Calculated properties

Crystal; Space group; Functional; Result
hexagonal BaGeSi3O9; P-6c2, no. 188; r²SCAN shifted to the HSE06 gap; "index of refraction at 589 nm for light polarized perpendicular to the c-axis 1.66; refractive index n in the crystallographic c direction at λ = 589 nm 1.65"
monoclinic Mg5AgAl; C2/c, no. 15; r2SCAN meta-GGA; "ε2 at 3 eV excluding the intraband (Drude) term 4.9; ε2 at 5 eV excluding the intraband (Drude) term 0.98"
MnS2; Pnnm; r2SCAN meta-GGA; "average QTAIM charge of Mn 1.31 e; average QTAIM charge of S -0.66 e"
orthorhombic Zr6FeZn5; Immm, no. 71; r2SCAN meta-GGA; Fe atomic magnetic moment μ(Fe) 1.94 μ_B
trigonal GaAlSeS; P3m1, no. 156; r²SCAN+rVV10 shifted to the HSE06 gap; "refractive index n (λ → ∞) 2.49; optical dielectric constant 6.20; RI at 589 nm 2.65; birefringence Δn at long wavelengths 0.092; birefringence at a wavelength of 589 nm 0.084; E_onset (direct absorption, α = 1/μm) 2.97 eV"
monoclinic RbLiZrSe3; P21/m, no. 11; r²SCAN+rVV10; "hole effective mass along [101] 0.45 m_0; b-axis hole effective mass 0.92 m_0; hole effective mass at 4° from [10−1] 31 m_0"
tetragonal MgHf4Rh5; P4/mmm, no. 123; r2SCAN meta-GGA; electronic DOS at the Fermi energy 0.60 per eV per atom
triclinic C13H15IO4; P1, no. 1; r²SCAN+rVV10; "conduction-band density-of-states effective mass 3.4 m_0; 300 K effective density of conduction-band states NC 1.6e+20 cm⁻³; energy separation to the next conduction band 0.06 eV; hole effective mass mh* 12 m_0; effective hole mass for density of states calculations 8.3 m_0; effective density of states in the valence band at 300 K 6e+20 cm⁻³"
rhombohedral Li2SrVCl6; R3, no. 146; r²SCAN+U; electron effective mass 10.00 m_0
tetragonal Sr2Pt3CuGe4; P-4m2, no. 115; r2SCAN meta-GGA; enthalpy of formation -0.74 eV atom⁻¹
rhombohedral Sc8Ge3BiTe4; R-3m, no. 166; r2SCAN meta-GGA; "elastic stiffness C11 129 GPa; elastic stiffness C12 38.1 GPa; elastic stiffness C13 45.2 GPa; elastic stiffness C33 118 GPa; elastic stiffness C44 52.5 GPa; elastic stiffness C14 -13.3 GPa"
tetragonal Mg5PtIn; P4/mmm, no. 123; r2SCAN meta-GGA; "absorption cross section per particle volume (C_abs/V) for a small sphere immersed in water, 400 to 700 nm 14 μm²/μm³; absorption cross section per particle volume (C_abs/V) for a small sphere immersed in water, 700 to 1350 nm 3.9 μm²/μm³"